DFT results

LDA on r²SCAN+rVV10 geometries gives tetragonal (P4mm) PbTiO3(001) sandwiched between SrO-terminated SrRuO3(001) electrodes under short-circuit conditions (17 cation planes thick, ending in TiO2, cubic perovskite SrRuO3 strained to fit the film, abrupt single-domain model, with Hf in place of all the outermost cations at its top interface, at the bottom electrode) (remark: the same calculation in r2SCAN+rVV10 missed its lab check; sensitive to spin; a band edge is near the Fermi level in r2SCAN+rVV10, so carriers may spill into the film; carriers spilled into the film in r2SCAN+rVV10, so barriers and fields reflect a pinned band edge, not the interface; includes any change in the interface's bonding) a change in electron Schottky barrier height on polarization reversal (P away from minus toward the electrode) of 1.59 eV.